Simulation summary

crystal	space group	case	method	surface energy [J/m2]
WB2S4(11-20) surface	P3m1	-	r²SCAN+rVV10	1.74
dilithium chromate(21-31) surface	R-3	spin polarisation off	r2SCAN	0.42
SnTiCr7Zn23N32(010) surface	Cm	spin polarisation off	r2SCAN	1.84
In2Te2S(141) surface	Imm2	-	r²SCAN+rVV10	0.47
HgCuPS4(210) surface	Pna2_1	-	r2SCAN	0.23
Pb2CoTaO6	Fm-3m	(210) surface, no spin	r2SCAN	1.27
NaCa3AlAs2Se2	P2/m	(10-2) surface	r²SCAN+rVV10	0.62
Sn8BePd39Sc7Si(101) surface	Imm2	-	PBEsol	1.60
lead hafnium oxide(11-20) surface	R3c	-	r2SCAN	1.29
CoFe3Sc2(10-11) surface	P6_3/mmc	-	r2SCAN	2.23
Ta3AlSi5	C2	(11-1) surface	PBEsol	2.43
Sr4GeN4	C2/c	(021) surface	r2SCAN	0.74